First-principles data

## Mg4S2SeTe [Cm, monoclinic]
TPSSh results
calculated smallest direct gap: 2.860 eV

## In2Al2PAs3 [R3m], +2.25% shear strain between [1-100] and [11-20]
optB86b-vdW results
calculated band gap: 0.6 eV

## PbHg2ZnTeS3 [Pmm2]
PET-MAD-S 1.6+D3(BJ) (machine-learned potential) results
highest zone-centre vibration of the computed cell: 310.5 cm⁻¹
energy of mixing from PbHg2ZnTe4 and PbHg2ZnS4 in the Pmm2 structure: 10.00 meV/atom

## La3ZrO [Pm-3m, cubic]
GGA-PBEsol results
Drude plasma energy (mean over directions): 4.150 eV
resistivity times mean free path, ρλ (mean over directions): 12.50 10⁻¹⁶ Ω m²
Poisson's ratio (Hill average): 0.296
longitudinal speed of sound in a polycrystal: 4.021 km/s
transverse speed of sound in a polycrystal: 2.164 km/s
elastic Debye temperature: 245.9 K